DFT results

crystal & case & theory & remark & result \\
\hline
amorphous In-Ga mixed oxide with a molar In-to-Ga ratio of 3:1 & In atom (neighbours O at 2.13, 2.16, 2.17, 2.19 and 2.34 Å; H at 1.89 Å; nearest metal Ga at 3.24 Å; 1.89 Å from the defect) at interstitial H (charge -1; as H on metal; nearest metals In at 1.9 Å, In at 2.0 Å, Ga at 2.8 Å, Ga at 3.2 Å and In at 3.4 Å) & HSE06 ΔSCF on r²SCAN geometries & not checked against measurements; a learned potential made the glass; usually not the lowest form at this charge; without the cell's charged background, about 0.2 eV higher per unit of positive charge & In 3d chemical shift in binding energy, referenced to the average of all In sites in the defect-free film -0.54 eV \\
gas-phase ligand-exchange reaction NbF5 + AlH3 → NbHF4 + AlH2F & - & r²SCAN-D4//ωB97X-D3(BJ) & not checked against measurements & ΔH of reaction at 298 K -17.2 kJ/mol \\
a shorted capacitor of tetragonal (P4mm) PbTiO3 (001) between Pt(001) electrodes & 16 cation planes thick, ending in TiO2 below and PbO above, fcc Pt strained to fit the film, abrupt single-domain model, polarized away from the top interface & r²SCAN+rVV10 & not checked against measurements; a band edge is near the Fermi level in r2SCAN+rVV10, so carriers may spill into the film & E⊥ in the film (normal to the film plane, negative if opposing P) -3.6 MV/cm \\
dissociative attachment process e + (CF3)2CHOH → H + CF3CH(O)CF3⁻ in the gas phase & parent molecule: hexafluoroisopropanol & CCSD(T)//ωB97X-D3(BJ) & not checked against measurements & 0 K thermochemical limit for the reaction 1.31 eV \\
surface step RhCl(PF3)2* + H* → Rh(PF3)2* + HCl* on an Rh(111) slab carrying 12.7 preadsorbed H atoms per nm² & supercell area of 1.57 nm² & harmonic transition-state theory on r²SCAN+rVV10//rev-vdW-DF2 & the same calculation in rev-vdW-DF2 missed its lab check on clean surfaces' barriers; the slab's lower magnetic state isn't used; may be too fast, as any rise to the separated fragments isn't counted & log₁₀(k1/s⁻¹), forward step, per site with θ = 1 for each adsorbed reactant, T = 200 °C -1.6; log₁₀(k1/s⁻¹), forward step, per site with θ = 1 for each adsorbed reactant, T = 300 °C 1.1; log₁₀(k1/s⁻¹), forward step, per site with θ = 1 for each adsorbed reactant, T = 400 °C 3.1 \\
gas-phase reaction NH2CH2CH2NH2 → CH2CHNH2 + NH3 & - & optB88-vdW//PBE0-D3(BJ) & the same calculation in ωB97M-V missed its lab check on main-group barriers & ΔH‡(298 K), single step 270.4 kJ/mol \\
Mg/Ti co-doped rocksalt AlN with 25% Mg and 25% Ti on the cation sites & zero external stress, random alloy modelled by one Al24Mg12Ti12N48 SQS & HSE06 on r²SCAN+rVV10 geometries & not checked against measurements & valence band offset relative to the wurtzite phase (anion-aligned) 0.13 eV; CBM relative to wurtzite CBM (aligned at the anions) -0.55 eV \\
self-trapped-hole peroxide state (q = +2) in amorphous In2O3 & charge +2, as a peroxide ion, with O bonded to In at 2.16 Å, In at 2.22 Å, and O bonded to In at 2.16 Å, In at 2.45 Å, In at 2.52 Å & r²SCAN & a learned potential made the glass; the holes would rather be in the valence band & O–O bond distance 1.514 Å; highest harmonic vibrational frequency of the defect atoms (host fixed) 816 cm-1; average Bader charge of those O atoms -0.71 e \\
cassiterite (stannic oxide) & V_O-F_O pair, lowest formation energy configuration for each q & HSE06 & not checked against measurements & relaxation volume (charge state +1, electron reservoir at the VBM) 3.0 Å3; V_rel (q = +1, EF = CBM) 11.9 Å3; formation energy shift per percent of tensile biaxial (001) strain, q = +1, at EF = EV -136 meV/%; slope of defect formation energy vs. tensile strain, uniaxial stress along [100], charge +1, Fermi level at the valence band edge -28 meV/% \\
gas-phase reaction ZrCl4(PH3) → ZrCl4 + PH3 & - & PBE0-D3(BJ) & not checked against measurements & bond dissociation enthalpy (BDE) at 298 K 44.9 kJ/mol; reaction entropy at 298 K and 1 bar 132 J/(mol K) \\
*CH3C(CH2)O + *O → *CH3C(CH)O + *OH on Mo(110) & - & harmonic transition-state theory on rev-vdW-DF2 & this method missed its lab check on barriers & log₁₀(k1/s⁻¹), forward step, per site with θ = 1 for each adsorbed reactant, T = 200 °C -0.3; log₁₀(k1/s⁻¹), forward step, per site with θ = 1 for each adsorbed reactant, T = 300 °C 2.0; log₁₀(k1/s⁻¹), forward step, per site with θ = 1 for each adsorbed reactant, T = 400 °C 3.7; log10 of the reverse rate constant in s⁻¹ at 300 °C, per site at unit coverages 7.6 \\
gas-phase dissociative electron attachment e⁻ + BH2Me → BH2 + CH3⁻ & - & B2GP-PLYP-D3(BJ)//ωB97X-D3(BJ) & not checked against measurements & 0 K thermochemical limit for the reaction 4.44 eV \\
monoclinic hafnium dioxide & H_i-Ta_Hf pair, charge 0, C1 symmetry, local vibrational mode: the 3rd highest of 3 & r²SCAN & - & mode kinetic energy fraction on the defect H 0.90; fraction of the mode's kinetic energy on a nearby O atom 0.06 \\
a-In–Ga–Zn–O with cation ratio In:Ga:Zn = 2:1:1 & Ga atom (bonded to 4 O at 1.80 to 1.91 Å) (the higher in coupling of 2 such), defect-free, melt-quenched sample 1 & r²SCAN with semicore states & such values missed their lab check; a learned potential made the glass & nuclear quadrupole coupling constant C_Q of ⁷¹Ga 20.8 MHz \\
Sr_Hf at the 180° domain wall on (010) in polar orthorhombic HfO2 (space group Pca2_1) & sign-flipped tetragonal distortion, zero polar-layer shift, Pbca-like at the wall, q = -2, defect at x = 0, y = 0, z = 0 of the nonpolar parent cell, areal density 1/(106 Å²) on the wall, wall migration with oxygen passing through the plane of cations & PBEsol on r²SCAN+rVV10 geometries & not checked against measurements; uncorrected for its images' field, which can attract the wall & barrier to the wall stepping through the defect in the more favorable direction 1.498 eV; barrier to the wall stepping through the defect in the less favourable direction 1.600 eV; maximum cumulative energy rise as the domain wall passes the defect, easier direction 1.613 eV; overall barrier to wall passage through the defect, higher-barrier direction 1.712 eV \\
dissociation of adsorbed CH3NH into CH2NH* and H* on Al-terminated θ-CuAl2(001) & - & harmonic transition-state theory on optB88-vdW//rev-vdW-DF2 & the same calculation in rev-vdW-DF2 missed its lab check on barriers; the barrier may be too low, as DFT didn't follow the whole path & log₁₀ of the forward rate constant kf (s⁻¹) at 200 °C -0.1; log₁₀ of the forward rate constant kf (s⁻¹) at 300 °C 2.2; log₁₀ of the forward rate constant kf (s⁻¹) at 400 °C 3.8; log10 of the reverse rate constant in s⁻¹ at 300 °C, per site at unit coverages 1.1 \\